When gaseous CrF2 (name: chromium difluoride) is calculated with binary-encounter-Bethe (BEB) theory on Hartree-Fock orbitals with an ωB97M-V threshold (remark: not checked against measurements; Hartree-Fock's electronic state may differ from DFT's), the electron-impact total ionization cross section (TICS) at 12 eV is 0.0518 Å², the electron-impact total ionization cross section (TICS) at 15 eV is 0.152 Å², the electron-impact total ionization cross section (TICS) at 20 eV is 0.920 Å², the electron-impact total ionization cross section (TICS) at 30 eV is 2.45 Å², the electron-impact total ionization cross section (TICS) at 50 eV is 4.03 Å² and the electron-impact total ionization cross section (TICS) at 70 eV is 4.73 Å².

We ran DD-PBE0 on HSE06 geometries on the Fe_{Ga}-H_{i} complex in beta-Ga2O3 [C2/m] (charge +1, spin 5/2, on the Ga site with 6 O at a mean 2.00 Å, about Cs symmetry, nucleus: O with 3 Ga at 1.87 to 2.10 Å and 1 Fe at 1.97 Å, 1.97 Å from the atom with the most spin) and found that its isotropic ¹⁷O HFCC is -11.7 MHz, its ¹⁷O axial hyperfine parameter b with A∥ = a + 2b is -3.49 MHz, its ¹⁷O quadrupolar coupling constant CQ is -2.45 MHz and its net spin within the atom's Voronoi cell is 0.123 electrons.